When AlGaB2N4 [Amm2] is calculated with PET-MAD-S 1.6+D3(BJ) (machine-learned potential), the longitudinal speed of sound in a polycrystal is 10.84 km/s, the transverse speed of sound in a polycrystal is 6.430 km/s and the elastic Debye temperature is 1054 K.
When neutral W_i in NbWS3Se [P3m1, trigonal] (24-atom supercell at +2% (0001) epitaxial strain) is calculated with GFN1-xTB (tight binding) (remark: doubtful: the cells may differ in a second way, such as a distortion that only some of them made, so their differences needn't come from the stated change), the density of states within about 0.4 eV of the Fermi level is 0.478 states/eV per atom.
We ran r2SCAN on a (010) slab of Ga4AsSb3 [Cm, monoclinic] (4.3 Å thin film) and found that its surface energy is 0.46 J/m2.
We ran PBE+D3(BJ) on a sheet of Sn3S4Se2 [Cm, monoclinic] (layer number N = 1) (remark: doubtful) and found that its electron affinity is 5.08 eV.
As measured, HfO2 (phase not stated) has a formation enthalpy of -271.5 kcal/mol (298 K). When HfO2 [P42/nmc] is calculated with MS2 (remark: doubtful: it includes the strain energy of another functional's geometry), the formation energy is -3.48 eV/atom.
We ran PBE on a (10-10) film of FeSi (~7 Å thick, outermost Si replaced by Pb) and found that its magnetic moment is 0.64 μB/atom.
When a neutral Li vacancy in Li2MnF6 [P42/mnm] (36-atom cell) is calculated with PBEsol, the mean outward shift of the defect site's first shell of neighbours is 0.057 Å and the largest shift of a host atom is 0.125 Å.
We ran PBEsol on a (010) slab of Hg6SeTe5 [Cm, monoclinic] (20.5 Å thin film) and found that its surface energy is 0.19 J/m2.
When a sheet of GeSb2SeTe3 [R3m, rhombohedral] (layer number N = 1) is calculated with HSE06, the calculated smallest direct gap is 0.725 eV.
We ran mBJ on Nb substituting for Hf in HfSiO4 [I41/amd] (25% Nb) and found that its net spin moment of the cell is 1 μB and its largest spin moment on one atom is 0.928 μB.
When a (010) slab of AuCuSn8 [C222, orthorhombic] (17.7 Å thin film) is calculated with RPBE, the density of states within about 0.2 eV of the Fermi level is 0.537 states/eV per atom.
When the (11-20) surface of MgZnO2 [P3m1] (6.6 Å film) is calculated with PBE+D3, the electron affinity is 3.23 eV.